Crystal & Space group & System & Method & Result \\
\hline
NaReO4 & I41/a & - & r²SCAN+rVV10 & B0 38 GPa \\
monoclinic MnCO3·H2O & P2_1/c & double counting: following, kelvin: 600 & PBEsol+DMFT at 600 K & spectral weight on magnetic ions normalised to the total at the poorer edge of the DMFT energy gap, assigned 0 if there is no gap or a broad band sets it 6 %; average long-lived magnetic moment of the Mn atoms from DMFT 4.9 μ_B \\
orthorhombic KCuF4 & Immm & - & r2SCAN meta-GGA & cell volume per atom 15.5 Å3/atom \\
rhombohedral Gd2LuPt2 & R-3 & - & r2SCAN meta-GGA & mass per unit volume 12.09 g cm⁻³; decomposition energy (negative if stable) -8 meV atom⁻¹; E_coh 5.86 eV/atom; DOS at the Fermi level 0.75 per eV per atom \\